Simulation summary

According to HSE06, the (010) surface of Ag2Nb3Se6Te (space group Amm2) (10.2 Å film) (remark: doubtful) has a density of states within about 0.2 eV of the Fermi energy of 0.194 states/eV per atom.
According to PET-OMat-S (machine-learned potential), Y3ScAl4 (space group No. 123) has a formation enthalpy of -0.43 eV per atom.
According to r2SCAN+SOC, the (11-20) face of LaYS2 (space group No. 166) (t_film = 7.9 Å) has a computed electronic band gap of 0.00 eV.
At the r²SCAN level, a nitrogen-on-oxygen substitution (N_O) in CaCu6O8 (space group No. 225) (1 out of 32) shows an a of 9.148 Å, a mean distance between the dopant and its 3 nearest neighbours of 1.863 Å and a volume change per atom of -0.009 %.
According to GGA-PBEsol, the (100) face of RbNbAsO5Cl (space group No. 129) (t_film = 13.4 Å) has a computed electronic band gap of 3.23 eV.
At the TM level, Pd8Si2S (space group No. 12) shows a density of states within about 0.4 eV of the Fermi energy of 0.421 states/eV per atom.
At the GGA-PBEsol level, the (11-20) face of MnNiF6 (space group No. 148) (t_film = 9.9 Å) shows a highest spin moment of any atom of 2.648 μ_B.
At the HSE06 level, Au2AgInSb (space group No. 156) shows a density of states within about 0.2 eV of the Fermi energy of 0.321 states/eV per atom.
At the r2SCAN-L level, MgHfAgZn (space group No. 216) (remark: doubtful) shows a density of states within about 0.4 eV of the Fermi energy of 0.384 states/eV per atom.
According to r2SCAN+SOC, ScRhCu4 (space group F-43m) has a density of states within about 0.4 eV of the Fermi energy of 0.601 states/eV per atom.
At the r2SCAN+SOC level, Ca2RhPt3Sn4 (space group No. 115) shows a density of states within about 0.4 eV of the Fermi energy of 0.436 states/eV per atom.
According to r²SCAN, a neutral silicon vacancy (V_Si) in ordered Si0.5Sn0.5 (space group No. 69) (supercell of 32 atoms) has a mean outward displacement of first-shell atoms from the defect site of -0.464 Å and a largest displacement of a host atom of 1.965 Å.